DFT results

Hf site occupied by Mg in a stack of amorphous HfO₂ between two TiN(001) contacts with an extra 5.2 O per nm², 3.1 Å from the electrode's outer plane at interface 1, in the amorphous HfO2, at a site bonded to 1 N + 7 O, 8.6×10¹³ per cm²; LAK (remark: one site in one model; includes a wider rearrangement of the stack; not checked against measurements); formation energy at the electrode's Fermi level (against hcp Mg and hcp Hf) 2.63 eV